{"compound": "HfS3", "space_group": "Cmcm", "system": "interstitial H, in the growth that favours it most", "method": "r²SCAN+rVV10 with HSE06 band edges", "remark": "further charges may be stable", "formation energy (charge +1, Fermi level at VBM) [eV]": 0.62, "formation energy (charge 0, Fermi level at VBM) [eV]": 1.59, "formation energy (charge -1, Fermi level at VBM) [eV]": 2.41}
{"compound": "VRhAs", "space_group": "Pnma", "system": "(100) surface, ending in V over Rh, from the bulk band edges", "method": "hybrid DFT (HSE06)", "electron affinity χ [eV]": 3.5}
{"compound": "orthorhombic perovskite GaGdO₃", "system": "neutral O vacancy (V_O), 4c site (0.47, 0.25, 0.6), under O-rich conditions", "method": "DFT (r2SCAN)", "unrelaxed formation energy E_f [eV]": 5.92, "change in net magnetic moment [μB]": 0.0}
{"compound": "EuPdCd", "space_group": "Pnma", "system": "neutral Cd vacancy, Cd-rich", "method": "DFT (r2SCAN)", "unrelaxed formation energy E_f [eV]": 1.58, "change in net magnetic moment [μB]": -0.1}